First-principles data

DFT-r2SCAN predicts that monoclinic calcium tin oxide Ca2Sn3O8 (space group C2/m, no. 12) has an EST(h⁺) of 0.84 eV, a single-particle level of the hole polaron measured from the VBM of 1.97 eV and an energy level above the VBM of a hole self-trapped on O of 1.97 eV. DFT-r2SCAN predicts that tetragonal CaAlBO4 (space group I-4, no. 82) has an EST(h⁺) of 1.41 eV, a single-particle level of the hole polaron measured from the VBM of 3.12 eV and an energy level above the VBM of a hole self-trapped on O of 3.12 eV. DFT-r2SCAN gives monoclinic rubidium mercury hydride Rb2HgH4 (space group P2_1/m, no. 11) an EST(h⁺) of 1.49 eV and a single-particle level of the hole polaron measured from the VBM of 3.54 eV. r2SCAN+rVV10 predicts that LiGaSe2 (space group Pna21) (remark: no self-trapped carrier was found) has an EST(h⁺) of 0.00 eV.